First-principles data

We ran DFT-r2SCAN on an O atom (bonded to 2 In and 1 Zn; to 3 In and 1 Zn without the defect; 2.11 Å from the defect) at an O vacancy holding one H (charge +1; as H on metal; the missing O was bonded to 2 In and 2 Zn; nearest metals Zn at 1.7 Å, In at 2.3 Å, Zn at 2.4 Å, In at 2.8 Å and Zn at 4.3 Å) in amorphous InGaZnO4 of low density (5.24 g/cm³) (remark: not checked against measurements; a learned potential made the glass; includes a lasting rearrangement of the glass; without the cell's charged background, about 0.2 eV higher per unit of positive charge; with the core hole its sign may differ) and found that its initial-state contribution to the O 1s binding energy shift from the average over O atoms in the defect-free film is -0.07 eV and its defect-induced initial-state shift in the O 1s binding energy of the same atom is -0.59 eV.